First-principles data

## Nb5V2CN6 (space group P3m1)
rSCAN results
remark: doubtful: it includes the strain energy of another functional's geometry
E_f: -1.19 eV/atom

## FeBi2HfO6(010) (space group P21/c), 12.0 Å thick film
DFT-r2SCAN results
calculated E_gap: 0.89 eV

## ordered Mg0.75Hg0.25Se (space group P-43m)
DFT-HSE06 results
calculated E_gap: 2.34 eV

## Y3PSe2(10-10) (space group P-3m1), 13.8 Å thick film
DFT-PBEsol results
E_vac − EF: 3.40 eV

## WPt2Ge3(010) (space group Pmc21), 9.3 Å thick film
HSE12s results
DOS within ~0.2 eV of EF: 0.481 states/eV per atom

## VCu5Al2 (space group Pmmm), neutral Cu-on-vanadium antisite (Cu_V), 32-atom cell, chemical potentials of the pure elements
DFT-PBEsol results
defect formation energy: -0.16 eV

## Cu3Au-type Pd3Sn(311), 7.2 Å thick film
rev-vdW-DF2 results
E_vac − EF: 4.82 eV

## TiPt2Zn2 (space group C2/m), (110) surface, 9.8 Å film
HSEsol results
DOS within ~0.2 eV of EF: 0.494 states/eV per atom

## Nb3Ru(001) (space group Cmcm), 9.0 Å thick film
DFT-PBEsol results
DOS within ~0.2 eV of EF: 0.990 states/eV per atom

## ordered Mg0.5Cd0.5Se (space group Cm), Te-for-Se substitution (Te_Se) (site 5 of 6), sublattice concentration 1/18
r2SCAN+D4 results
calculated largest energy gap near the Fermi level: 2.051 eV
calculated ε(lowest unoccupied) − ε(highest occupied): 2.051 eV

## InGaAlN3 (space group Cc), Si-for-N substitution (Si_N) (next to 1 Al, 2 Ga and 1 In), 4.17% Si doping
DFT (LDA) results
calculated ε(lowest unoccupied) − ε(highest occupied): 0.092 eV

## Ba3IrO7(100) (space group P4/mbm), 11.6 Å thick film
DFT (LDA) results
remark: doubtful
E_vac − EF: 4.30 eV

## Ge2S3Se (space group Cm), Te substituting for Se, 1 in 6
HISS results
calculated largest energy gap near the Fermi level: 2.745 eV
calculated ε(lowest unoccupied) − ε(highest occupied): 2.745 eV

## ScSnTe(001) (space group P4/nmm), 8.8 Å thick film
DFT-HSE06 results
calculated E_gap: 0.00 eV

## CoNi4Si10 (space group C2/m), neutral Co-on-Si antisite (site 3 of 5), 45-atom cell
DFT-r2SCAN results
DOS within ~0.4 eV of EF: 0.230 states/eV per atom
spin polarisation near the Fermi level: -6.91 %
net spin magnetic moment per cell: 2.147 Bohr magnetons
maximum local spin moment: 1.736 Bohr magnetons

## NaCoNi2O6 (space group C2/m), Cl-for-O substitution (Cl_O) (site 1 of 2), sublattice concentration 1/30
DFT-PBEsol results
net spin magnetic moment per cell: 1 Bohr magnetons
maximum local spin moment: 0.601 Bohr magnetons

## Sr2MgTeO6 (space group C2/m), Lu-for-Sr substitution (Lu_Sr), sublattice concentration 1/6
DFT-HSE06 results
calculated largest energy gap near the Fermi level: 3.421 eV
calculated ε(lowest unoccupied) − ε(highest occupied): 0.000 eV

## SrPtGa6 (space group P4/mmm), neutral Ga-on-Pt antisite (Ga_Pt), 32-site supercell
DFT-r2SCAN results
remark: doubtful
DOS within ~0.4 eV of EF: 0.243 states/eV per atom

## SnPtGe (space group F-43m), neutral Ge-on-Sn antisite (Ge_Sn), 24-site supercell
DFT-r2SCAN results
average outward displacement of the defect's nearest neighbors: -0.095 Å
max. displacement of host atoms: 0.095 Å

## SrCaCoMoO6 (space group I-4)
DFT-PBEsol results
E_f: -2.32 eV/atom

## Ca2YZn3, (110)-oriented slab, approximately 8 Å thick
DFT-HSE06 results
E_vac − EF: 3.31 eV

## ZrPtGe (space group Pnma)
r2SCAN-L results
DOS within ~0.4 eV of EF: 0.277 states/eV per atom

## Na2US3 (space group C2/m), (010) surface, 5.9 Å film
DFT-HSE06 results
ionization potential: 5.17 eV

## Ti4C2AsSe (space group P-6m2), neutral Ti vacancy (V_Ti) (site 2 of 2), 32-site supercell
DFT-r2SCAN results
average outward displacement of the defect's nearest neighbors: 0.124 Å
max. displacement of host atoms: 0.126 Å

## TiNbSe (space group P4/nmm)
rVV10 results
E_f: -0.71 eV/atom

## CaLaCuTe3 (space group P21/m)
DFT-HSE06 results
shortest interatomic distance d_min: 2.683 Å

## Ta5Co (space group Cmmm), (010) surface, 13.3 Å film
DFT-HSE06 results
calculated E_gap: 0.00 eV

## KLi2Sb(010) (space group Pmmn), 14.0 Å thick film
DFT-HSE06 results
surface formation energy: 0.36 J/m²

## bcc gold, substitutional Zn impurity (Zn_Au), sublattice concentration 1/54
DFT-PBEsol results
remark: doubtful
DOS within ~0.4 eV of EF: 0.291 states/eV per atom

## CoFCl (space group P21/m), sheet, 1 layer
DFT-HSE06 results
CBM depth below vacuum: 3.66 eV

## cuprite cuprous oxide
DFT-r2SCAN results
E_f: -0.49 eV/atom
observed: formation enthalpy -166.7 kJ/mol (cubic, 298 K)

## Co2Zn2SnGe (space group Amm2)
MS-B86bl results
DOS within ~0.4 eV of EF: 0.585 states/eV per atom